formula & system & method & remark & result \\
\hline
the gas-phase reaction AlBrCl2 → AlCl2 + Br & - & r2SCAN-D4//PBE0-D3(BJ) & not checked against measurements & reaction enthalpy at 298 K 405.5 kJ/mol \\
gas-phase reaction BiH2(SH) → BiH + H2S & - & ωB97M(2)//PBE0-D3(BJ) & not checked against measurements; spin-orbit coupling is treated only roughly & reaction enthalpy at 298 K 49.0 kJ/mol \\
gas-phase abstraction Ru(Me-amd)2(CO)2 + H → Ru(CH3NC(CH3)NCH2)(Me-amd)(CO)2 + H2 & Me-amd: N,N'-dimethylacetamidinate & PBE0-D3(BJ)//ωB97X-D3(BJ) & the same calculation in ωB97M-V missed its lab check on transition metals' reaction enthalpies & reaction enthalpy at 298 K -76.3 kJ/mol \\
gas-phase protolysis Ru(C2H5)Cp(CO)2 + HN(CH3)2 → Ru(N(CH3)2)Cp(CO)2 + C2H6 & - & ωB97M-V//ωB97X-D3(BJ) & this method missed its lab check on transition metals' reaction enthalpies & reaction enthalpy at 298 K 17.7 kJ/mol; Gibbs energy of reaction at 100 °C and 1 bar 26.7 kJ/mol; Gibbs energy of reaction at 200 °C and 1 bar 29.2 kJ/mol; Gibbs energy of reaction at 300 °C and 1 bar 31.7 kJ/mol; Gibbs energy of reaction at 400 °C and 1 bar 34.2 kJ/mol \\
the gas-phase reaction Hf(N(CH3)2)3Cp + Si(NH2)4 → Hf(NHSi(NH2)3)(N(CH3)2)2Cp + HN(CH3)2 & second reactant: a molecular model of an amino group; surface modeled: silicon nitride & ωB97M-V//ωB97X-D3(BJ) & not checked against measurements; the new group bends back onto the metal, which a surface may not allow & reaction enthalpy at 298 K -24.4 kJ/mol; Gibbs energy of reaction at 100 °C and 1 bar -15.2 kJ/mol; Gibbs energy of reaction at 200 °C and 1 bar -12.7 kJ/mol; Gibbs energy of reaction at 300 °C and 1 bar -10.2 kJ/mol; Gibbs energy of reaction at 400 °C and 1 bar -7.7 kJ/mol \\
gas-phase reaction MoO2Br2 + Si(CH3)(OSiH3)3 → MoO2(CH3)Br + SiBr(OSiH3)3 & second reactant: a molecular model of a methyl; surface modeled: a low-k organosilicate & PBE0-D3(BJ)//ωB97X-D3(BJ) & not checked against measurements & reaction enthalpy at 298 K 43.4 kJ/mol \\
the gas-phase reaction AlMe2(OiPr) + H2O → AlMe(OH)(OiPr) + CH4 & - & r2SCAN-D4//PBE0-D3(BJ) & not checked against measurements & reaction enthalpy at 298 K -142.0 kJ/mol \\
the gas-phase abstraction MoOF4 + H → MoOF3 + HF & - & PW6B95-D3(BJ)//ωB97X-D3(BJ) & the same calculation in ωB97M-V missed its lab check on transition metals' reaction enthalpies & reaction enthalpy at 298 K -138.8 kJ/mol \\
reaction of AlH(CH$_3$)$_2$ with SiHCl$_3$ to form AlH(SiCl$_3$)(CH$_3$) and CH$_4$ in the gas phase & - & PBE0-D3(BJ)//ωB97X-D3(BJ) & not checked against measurements & reaction enthalpy at 298 K -20.8 kJ/mol \\
the gas-phase abstraction SiBr4 + CH3 → SiBr3 + CH3Br & - & PBE0-D3(BJ)//ωB97X-D3(BJ) & - & reaction enthalpy at 298 K 67.0 kJ/mol \\
gas-phase oxidative addition Ru(cod)(CO)2 + NH3 → RuH(NH2)(cod)(CO)2 & cod: 1,5-cyclooctadiene & r2SCAN-D4//ωB97X-D3(BJ) & the same calculation in ωB97M-V missed its lab check on transition metals' reaction enthalpies & reaction enthalpy at 298 K 6.0 kJ/mol \\
gas-phase reaction between BCl$_3$ and SiH$_3$ yielding BCl$_2$ and SiH$_3$Cl by abstraction & - & CCSD(T)//ωB97X-D3(BJ) & - & reaction enthalpy at 298 K 40.0 kJ/mol \\
the gas-phase reaction Sc(MeCp)3 + NH3 → Sc(MeCp)2(NH2) + MeCpH & - & PBE0-D3(BJ) & not checked against measurements & reaction enthalpy at 298 K 17.4 kJ/mol; reaction entropy at 298 K and 1 bar 58 J/(mol K) \\
ligand-exchange pathway from AlH(CH$_3$)$_2$ + AlI$_3$ to AlH(CH$_3$)I + Al(CH$_3$)I$_2$ in the gas phase & - & CCSD(T)//ωB97X-D3(BJ) & not checked against measurements & reaction enthalpy at 298 K -24.4 kJ/mol \\
gas-phase reaction Zn(iPr-amd)(C2H5) → Zn(CH3CH(CH3)NC(CH3)NH)(C2H5) + CH3CHCH2 & iPr-amd: N,N'-diisopropylacetamidinate & ωB97M-V//PBE0-D3(BJ) & not checked against measurements & reaction enthalpy at 298 K 74.3 kJ/mol \\
reaction in which gaseous TiCl$_4$ and Al(N(CH$_3$)$_2$)3 swap ligands to produce gaseous Ti(N(CH$_3$)$_2$)Cl$_3$ and Al(N(CH$_3$)$_2$)2Cl & - & PBE0-D3(BJ)//ωB97X-D3(BJ) & not checked against measurements & reaction enthalpy at 298 K -56.3 kJ/mol \\